Simulation summary

DFT-r2SCAN predicts that an O atom (bonded to 1 In and 3 Zn; 3.43 Å from the defect) at interstitial H (charge -1; as a hydroxyl; nearest metals Zn at 2.4 Å, Zn at 2.4 Å, In at 2.6 Å, In at 2.7 Å and Zn at 2.7 Å) in non-crystalline In-Zn oxide of metal composition In:Zn = 1:2 (remark: not checked against measurements; a learned potential made the glass; it may ionize in a larger cell; metals trap two of the electrons, and in HSE06 such forms are almost never as stable as charge +1; includes a lasting rearrangement of the glass; without the cell's charged background, about 0.2 eV higher per unit of positive charge; with the core hole its sign may differ) has an initial-state oxygen 1s core-electron binding energy minus its mean value in the film without defects of 0.19 eV and an initial-state ΔBE(O 1s) vs. the same atom without the defect of 0.22 eV.
PBEsol on HSE06 geometries gives antisite Si on the C sublattice adjacent to an interstitial O atom in 4H-silicon carbide (4H polytype, charge -1, spin 1/2, on the hexagonal site of C, about Cs symmetry, nucleus: Si with 1 O at 1.82 Å, 3 C at 1.89 to 1.90 Å and 1 Si at 2.24 Å, 2.24 Å from the atom with the most spin) (remark: this charge is never the stable one) a Voronoi spin population of the atom of 0.132 electrons.
DFT-HSE06 predicts that substitutional Os on the Zr site in monoclinic zirconium dioxide in No. 14 (charge state +1, total spin 3/2, approximate point group C1) has a summed spin population Σρ(O) of 0.82 electrons, a summed spin population Σρ(Os) of 2.12 electrons and a summed spin population Σρ(Zr) of 0.06 electrons.
CCSD(T)//ωB97X-D3(BJ) predicts that the gas-phase ligand exchange Co(CH2CHCH2)(CO)3 + TiCl4 → CoCl(CO)3 + Ti(CH2CHCH2)Cl3 (remark: not checked against measurements; a large T1 diagnostic) has a ΔH$_{r}$(T = 298 K) of 122.8 kJ/mol.
rev-vdW-DF2 predicts that the reaction Ru(cymene)(chd)* → Ru(chd)* + cymene* on Ru(0001) precovered with 5.0 O per nm² (1.59 nm² cell, chd: 1,3-cyclohexadiene, cymene: p-cymene) (remark: DFT didn't follow the whole path) has a Ru–C distance in the transition state, breaking bond of 2.40 angstrom, a transition-state imaginary-mode wavenumber with immobile slab atoms, sign dropped of 53 cm-1, a Q$_{ads}$^TS (Bader, net) of 0.12 e and a zero-point energy contribution to the forward activation barrier of -0.12 eV.
r²SCAN-D4/SMD//B3LYP-D4 with 12 explicit outer waters predicts that the aqueous ligand exchange [Pt(H$_{2}$O)$_{4}$]²⁺ + I⁻ → [PtI(H$_{2}$O)$_{3}$]⁺ + H$_{2}$O (remark: the same calculation in ωB97M-V/SMD missed its lab check; the method's mean absolute error on like measurements is 2.9 log units) has a log K for binding at 25 °C of 7.7.
r²SCAN+rVV10 gives the reaction Si-C + H2S → Si-SH + H-C of one molecule with one Si-C bond in hydrogen-free silicon oxycarbide glass with 9 atomic percent carbon (simulated as Si$_{42}$C$_{10}$O$_{64}$) (at one 2.05 Å bond picked for a low transition state, with the attacked Si bonded to 2 O and 2 C, and the leaving C to 4 Si at angles of 100°, 101° and 113° to the bond, in the product) (remark: the glass is a bond-switching model) a net charge on the attacked Si by Bader partitioning of 2.88 e, a net atomic charge of the leaving C from Bader analysis of -2.12 e, a Bader charge on the S atom of the molecule of -0.57 e and a Bader charge on the transferred H atom of 0.02 e.
HSE06 ΔSCF on r²SCAN+rVV10 geometries gives a Cl atom (bonded to Ga of the surface) of reacted SiCl4 (split into Cl3Si (on Ga and N) and Cl (on Ga)) on clean (10$\bar{1}$0) surface of GaN (surface coverage 1.01 nm⁻²) (remark: not checked against measurements; other products may be lower) an E$_{B}$(Cl 2p3/2) − E$_{B}$(Cl 2p3/2, Cl bonded to Si in SiCl$_{4}$ gas) of -3.44 eV.